Simulation summary

DFT-HSE06 predicts that the (Si(In)–P(In)) defect complex in zinc-blende InP (charge +2, spin 1/2, about Cs symmetry, nucleus: In with 4 P at 2.55 to 2.62 Å, 6.15 Å from the atom with the most spin) (remark: the isotropic part lacks core polarization) has a principal ¹¹⁵In hyperfine value (smallest in size) of 91.5 MHz, a principal ¹¹⁵In hyperfine value (middle in size) of 92.1 MHz and a principal ¹¹⁵In hyperfine value (largest in size) of 117 MHz.